Computed values

CNC(CH2)NC* → CH2CNC* + CN* on Ru(0001) with 3.9 CN/nm² preadsorbed, in-plane cell area 1.02 nm² | RPBE//rev-vdW-DF2 (remark: not checked against measurements; the layer rearranges into a higher form than its reference, and a lower one may exist) | reaction energy for separately adsorbed reactants and products 0.56 eV
BN(CH$_{3}$)$_{2}$* → N(CH$_{3}$)$_{2}$* + B* on Mo(321) | optB88-vdW//rev-vdW-DF2 (remark: not checked against measurements) | reaction energy for separately adsorbed reactants and products 0.08 eV